| formula | space group | system | functional | result |
|---|---|---|---|---|
| CsAlS2 | C2/c | -2.25% uniaxial strain along [010], other dimensions held | GLLB-SC | directionally averaged hole effective mass (harmonic mean) 2.406 m0 |
| α-cristobalite GeO2 | P4_12_12 | -2.4% uniaxial strain along [110], other dimensions held | PBEsol+D3(BJ) | directionally averaged hole effective mass (harmonic mean) 2.378 m0; strain energy per atom 1.133 meV per atom; uniaxial stress (tension positive) -0.676 GPa |